formula	space group	case	method	remark	surface energy per unit area [J/m^2]
SrCuO2	Cmcm	(100) surface, 7.2 Å film	GGA-PBEsol	-	0.92
cubic MgAuIn (110) surface	F-43m	11.4 Å thin film	r²SCAN	-	0.87
orthorhombic RhSn4 (110) surface	Ccce	5.5 Å thin film	r²SCAN	-	0.53
monoclinic VNi5 (110) surface	C2/m	12.5 Å thin film	N12	doubtful: it includes the strain energy of another functional's geometry	2.68